First-principles data

[GGA-PBEsol] BaCaO6Ti2 in Pm, monoclinic, under an applied pressure of 8 GPa: hole mass (harmonic mean over directions) = 1.136 m_e
[GGA-PBEsol] rock-salt hafnium nitride in Fm-3m, cubic: density of states within about 0.2 eV of the Fermi level = 0.298 states/eV per atom, mean Fermi velocity = 11.00 10⁵ m/s
[TPSS] MoSeTe in P-6m2, hexagonal (remark: doubtful: it includes the strain energy of another functional's geometry): formation energy = -0.43 eV/atom
[GGA-PBE] ScGaO3 in R32 (remark: doubtful: it includes the strain energy of another functional's geometry): formation energy = -2.59 eV/atom
[r²SCAN] MoS2Te2W, two-dimensional crystal, biaxially strained in plane by +1%: hole mass (harmonic mean over directions) = 0.490 m_e, energy relative to the unstrained cell = 2.441 meV/atom, mean in-plane stress, positive in tension = 1.262 N/m
[GGA-PBE] MnP-type NiSi in Pnma, +3% biaxial strain in the (001) plane, other dimensions held: mean distance to the nearest neighbour = 2.322 Å, shortest distance from Si to its first shell of neighbours = 2.322 Å, longest distance from Si to its first shell of neighbours = 2.758 Å
[GGA-PBEsol] ordered Al0.5Ga0.5P in P-4m2, tetragonal, -3% equibiaxial strain in (001): electron effective mass = 0.36 m_e
[GGA-PBE] LaO6ScY2 in R3, rhombohedral: lattice constant a = 5.819 Å, lattice constant c = 14.80 Å, density = 5.252 g/cm³, mean distance to the nearest neighbour = 2.191 Å, shortest distance from O to its first shell of neighbours = 2.113 Å, longest distance from O to its first shell of neighbours = 2.608 Å
[GGA-PBEsol] Ge2O8SiSn in C2/m, monoclinic: calculated smallest direct gap = 1.829 eV
[rev-vdW-DF2] WVSeTe3 in P3m1, +1.2% biaxial strain in the (0001) plane: lattice constant a = 3.528 Å, lattice constant c = 13.59 Å, density = 7.895 g/cm³, mean distance to the nearest neighbour = 2.665 Å, shortest distance from Se to its first shell of neighbours = 2.582 Å, longest distance from Se to its first shell of neighbours = 2.582 Å
[GGA-PBEsol] Co3Fe2Ni6Pt in Pm, monoclinic: magnetic moment = 1.18 μB/atom
[rev-vdW-DF2] C3Ge3Si4Sn2 in P3m1, trigonal: lattice constant a = 3.386 Å, lattice constant c = 21.13 Å, density = 4.777 g/cm³, mean distance to the nearest neighbour = 2.166 Å, shortest distance from Ge to its first shell of neighbours = 2.288 Å, longest distance from Ge to its first shell of neighbours = 2.444 Å
[r²SCAN] Mg6PAs3 in R-3m: electron effective mass = 0.30 m_e
[LDA] Fe3IrNi5Pt3 in Pmmm, orthorhombic: magnetic moment = 1.10 μB/atom
[WC] PbSn in P63/mmc (remark: without LO-TO splitting): highest zone-center phonon = 106 cm-1
[GGA-PBEsol] AgBiSe2 in I41/amd: density = 8.227 g/cm³, mean distance to the nearest neighbour = 2.834 Å, lattice constant a = 5.770 Å, lattice constant c = 11.51 Å, shortest distance from Bi to another atom = 2.886 Å [lab value: AgBiSe2 (P-3m1): density = 7.95 g/cm³ (300 K, X-ray density)]